First-principles data

We ran r2SCAN meta-GGA on F on O's site in amorphous In-Ga-Zn oxide (In:Ga:Zn = 3:2:1) (charge +1, as a fluoride ion, with F bonded to In at 2.15 Å, Zn at 2.20 Å, Zn at 2.31 Å) (remark: a learned potential made the glass) and found that its harmonic frequency of the defect's highest localized mode with the host clamped is 372 cm^-1 and its Bader charge q_Bader of that F is -0.80 e. We ran r2SCAN meta-GGA on interstitial Cl in amorphous In-Ga-Zn oxide (In:Ga:Zn = 10:1:1) (charge -1, as a chloride ion, with Cl bonded to In at 2.64 Å, In at 2.72 Å, In at 2.94 Å) (remark: a learned potential made the glass) and found that its harmonic frequency of the defect's highest localized mode with the host clamped is 233 cm^-1 and its Bader charge q_Bader of that Cl is -0.70 e. We ran r2SCAN meta-GGA on amorphous InGaZnO4 (quenching rate = 270 K/ps) with one O atom replaced by N (charge -1, as a nitride ion, with N bonded to Ga at 1.85 Å, Ga at 1.90 Å, Zn at 2.01 Å, In at 2.21 Å) (remark: a learned potential made the glass) and found that its harmonic frequency of the defect's highest localized mode with the host clamped is 741 cm^-1 and its Bader charge q_Bader of that N is -1.60 e.